Computed values

m-HfO2, Sr–Ti defect pair (Sr_Hf–Ti_Hf), net charge -2 e; r2SCAN; Bader charge of one O atom 0.9 Å from the defect center -1.18 e; Bader charge of one O atom 2.2 Å from the defect center -1.27 e; Bader charge of one O atom 2.4 Å from the defect center -1.25 e; Bader charge of one O atom 2.6 Å from the defect center -1.34 e; Bader charge of one Hf atom 3.0 Å from the defect center 2.64 e; 2-atom average of the O net atomic charge (Bader) at 3.1 Å from the defect center -1.35 e